Calculated properties

At the DFT-PBE level, the (111) face of palladium diselenide (No. 205) (3.6 Å film) shows an average nearest-neighbor distance of 2.386 Å, a height difference between the highest and lowest nuclei in the film of 1.812 Å and a minimum atomic pair distance r_min of 2.333 Å.
At the DFT-PBE level, the (100) face of sodium tantalum oxide (No. 63) (14.4 Å film) shows an average nearest-neighbor distance of 1.980 Å, a height difference between the highest and lowest nuclei in the film of 13.51 Å and a minimum atomic pair distance r_min of 1.797 Å.
At the DFT-PBEsol level, a two-dimensional (2D) nanosheet of Ga2In2Se3Te shows an average nearest-neighbor distance of 2.572 Å, a thickness between the outermost atoms of 5.243 Å, an a-axis lattice constant of 3.949 Å, a b of 6.821 Å, a mean interatomic distance between selenium and its 3 nearest neighbouring atoms of 2.584 Å and a mean interatomic distance between tellurium and its 3 nearest neighbouring atoms of 2.659 Å.
At the DFT-PBE level, the (10-10) face of δ-AuSn (No. 194) (7.6 Å film) shows an average nearest-neighbor distance of 2.832 Å, a height difference between the highest and lowest nuclei in the film of 5.877 Å and a minimum atomic pair distance r_min of 2.825 Å.
According to DFT-PBEsol, the (100) surface of Co2Pt3Ni (C2/m) (13.1 Å film) has an average nearest-neighbor distance of 2.555 Å, a height difference between the highest and lowest nuclei in the film of 10.92 Å and a minimum atomic pair distance r_min of 2.529 Å.
According to DFT-PBEsol, the (001) surface of FeSe2 (Pa-3) (8.6 Å film) (remark: doubtful) has an average nearest-neighbor distance of 2.284 Å, a height difference between the highest and lowest nuclei in the film of 7.056 Å and a minimum atomic pair distance r_min of 2.244 Å.
According to DFT-PBEsol, the (11-20) surface of CaMgTe2 (P3m1) (11.8 Å film) has an average nearest-neighbor distance of 2.822 Å, a height difference between the highest and lowest nuclei in the film of 10.17 Å and a minimum atomic pair distance r_min of 2.713 Å.
According to DFT-r2SCAN, the (10-10) face of magnesium telluride (No. 181) (6.5 Å film) has an average nearest-neighbor distance of 2.704 Å, a height difference between the highest and lowest nuclei in the film of 3.872 Å and a minimum atomic pair distance r_min of 2.682 Å.